Calculated properties

1. anatase polymorph of TiO₂ with 1 O-site vacancy and substitution of 1 Ti by Ba per 16 formula units, space group P1, fully optimized lattice, most stable atomic arrangement found: HSE06 on r2SCAN+rVV10 geometries (remark: not checked against measurements; the anatase cell is partly reconstructed) calculated VBM–CBM gap 3.75 eV